Calculated properties

Calculations on Pt4 S3 Se3 Te2 [Cm, #8] (under +3.6% shear between [100] and [010]) with r2SCAN+D3(BJ) yield an average nearest-neighbor distance ⟨d_NN⟩ of 2.488 Å, a minimum first-shell distance around Te of 2.638 Å and a longest center-to-vertex distance in the Te coordination polyhedron of 2.666 Å.